DFT results

compound & symmetry & system & theory & ionisation energy [eV] \\
\hline
InGaN2 & Pmc21 & (010) surface, 5.9 Å film & DFT-PBEsol & 5.24 \\
ε-InSe & P-6m2 & sheet, 3 layers & optB88-vdW & 5.79 \\
trigonal Ga2NAs(11-20) & P3m1, trigonal & 5.4 Å film & PBEsol+D3(BJ) & 5.05 \\
GeS2 & P42/nmc & sheet, 2 layers & PBE+D3(BJ) & 5.63 \\
monoclinic zinc metasilicate(100) & C2/m, monoclinic & 5.9 Å film & AM05 & 7.23 \\
AuAlAsBr & Cc & (010) surface, 22.8 Å film & DFT-PBEsol & 5.20 \\
orthorhombic dipotassium trisulfide(100) & Cmc2_1, orthorhombic & 14.3 Å film & DFT-PBEsol & 4.75 \\
trigonal In3NPAs(11-20) & P3m1, trigonal & 6.0 Å film & DFT-r2SCAN & 5.14 \\
CdCl2 & R-3m & sheet, 2 layers & HSE06@PBE & 8.91 \\
Si2N2O & Cmc21 & (010) surface, 8.2 Å film & RPBE & 6.38 \\
ferroelectric LN(11-20) & - & 10.4 Å film & DFT-PBE & 6.69 \\
tetragonal CuTlSe2(110) & I-42d, tetragonal & 6.2 Å film & DFT-r2SCAN & 5.08 \\